Relaxed structures from a DFT study of the reaction Cl* → Cl(g) (desorption of a radical) at a surface Ga atom on otherwise clean GaAs(111)A-2×2

They can include metastable forms and reference structures, such as a clean host or a free molecule. Learned potentials proposed many of the starting structures, and made any amorphous part.

A slab (As48ClGa45H9), relaxed in r2SCAN+rVV10 with the first 33 atoms held:
103
Lattice="13.834 0 0 6.917 11.9806 0 0 0 27.5" pbc="T T F"
H 6.917 0 6
H 3.458 1.997 6
H 10.375 1.997 6
H 13.834 3.994 6
H 3.459 5.99 6
H 10.376 5.99 6
H 6.917 7.987 6
H 10.376 9.984 6
H 17.293 9.984 6
As 0 0 7.53
As 6.917 0 7.53
As 3.458 1.997 7.53
As 10.375 1.997 7.53
As 6.917 3.994 7.53
As 13.834 3.994 7.53
As 3.459 5.99 7.53
As 10.376 5.99 7.53
As 6.917 7.987 7.53
As 13.834 7.987 7.53
As 10.376 9.984 7.53
As 17.293 9.984 7.53
Ga 2.306 0 8.345
Ga 9.223 0 8.345
Ga 5.764 1.997 8.345
Ga 12.681 1.997 8.345
Ga 2.306 3.994 8.345
Ga 9.223 3.994 8.345
Ga 5.764 5.99 8.345
Ga 12.681 5.99 8.345
Ga 9.223 7.987 8.345
Ga 16.14 7.987 8.345
Ga 5.764 9.984 8.345
Ga 12.681 9.984 8.345
As 2.36 -0.001 10.795
As 9.223 0.002 10.766
As 5.738 1.95 10.795
As 12.657 2.04 10.79
As 2.307 3.994 10.766
As 9.278 3.992 10.795
As 12.655 5.942 10.792
As 5.738 6.032 10.794
As 9.224 7.985 10.766
As 16.195 7.987 10.795
As 5.738 9.935 10.792
As 12.656 10.029 10.792
Ga 1.144 1.981 11.565
Ga 8.06 2.013 11.574
Ga 4.63 3.991 11.572
Ga 8.061 5.972 11.569
Ga 14.977 6.006 11.566
Ga 11.55 7.987 11.563
Ga 8.061 9.998 11.565
Ga 14.979 9.969 11.565
Ga 18.466 11.978 11.563
Ga 11.53 3.992 11.723
Ga 4.614 7.984 11.721
Ga 11.53 11.978 11.722
As 11.509 0.014 14.008
As 8.084 1.987 14.024
As 14.993 2.011 14.017
As 4.607 3.992 14.023
As 8.083 5.995 14.017
As 14.994 5.978 14.018
As 11.508 7.972 14.009
As 8.074 9.968 14.017
As 14.994 10 14.018
As 11.533 3.987 14.134
As 4.615 7.984 14.139
As 11.53 11.976 14.14
Ga 13.827 0 14.796
Ga 6.929 3.992 14.83
Ga 13.827 7.989 14.794
Ga 6.943 0.008 14.934
Ga 3.445 2.019 14.924
Ga 13.855 3.997 14.935
Ga 3.446 5.968 14.929
Ga 10.362 5.995 14.946
Ga 6.946 7.978 14.932
Ga 10.363 9.952 14.918
Ga 17.286 10.016 14.914
Ga 10.364 1.99 14.96
As 6.93 3.985 17.297
As 13.837 7.993 17.293
As 6.916 11.978 17.293
As 7.197 -0.001 17.419
As 10.232 1.747 17.392
As 3.304 2.212 17.408
As 14.129 3.987 17.416
As 17.142 5.741 17.411
As 10.239 6.181 17.382
As 7.214 7.957 17.414
Ga 16.306 7.997 17.44
As 10.226 9.686 17.4
Ga 5.699 9.829 17.443
Ga 12.577 10.145 17.445
As 17.169 10.242 17.399
Ga 9.383 11.946 17.434
Ga 5.682 1.878 17.472
Ga 12.564 2.168 17.466
Ga 12.592 5.852 17.468
Ga 5.675 6.11 17.471
Ga 9.354 3.975 18.007
Cl 9.243 3.977 20.208
